Computed values

1. HCl* on W(110): rev-vdW-DF2 (remark: this method missed its lab check on binding energies) harmonic free energy of adsorption at 10 Pa and 200 °C 0.63 eV, harmonic free energy of adsorption at 10 Pa and 300 °C 0.83 eV, harmonic free energy of adsorption at 10 Pa and 400 °C 1.02 eV
2. surface reaction Al(CH3)3F(ads) + MoOF3(ads) → Al(CH3)2F(ads) + MoO(CH3)F3(ads) on Mo(110): harmonic transition-state theory on r²SCAN+rVV10//rev-vdW-DF2 (remark: the same calculation in rev-vdW-DF2 missed its lab check on barriers; a lower minimum lies just before the saddle; only an estimate, as no saddle converged; further bonds break past the saddle) lg(k_f/s⁻¹) at 200 °C, site-normalised, unit coverages 10.2, lg(k_f/s⁻¹) at 300 °C, site-normalised, unit coverages 10.6, lg(k_f/s⁻¹) at 400 °C, site-normalised, unit coverages 10.9
3. antipolar o-ZrO2 (Pbca) with 6.25% Sc cation substitution compensated by 1.56% vacancies on the O sublattice, clamped to the polar phase's (001) plane at +3% biaxial strain, in its own lowest orientation, one quasi-random Zr30Sc2O63 cell: r²SCAN+rVV10 cell volume per cation 34.68 Å³, average in-plane normal stress, (σ_1 + σ_2)/2, tension positive 10.0 GPa
4. gas-phase Br⁺ formation via e⁻ + MnBr → Mn + Br⁺ + 2e⁻: CCSD(T)//ωB97X-D3(BJ) (remark: not checked against measurements; includes a large, rough spin-orbit shift) E_th (thermochemical, 0 K) 14.55 eV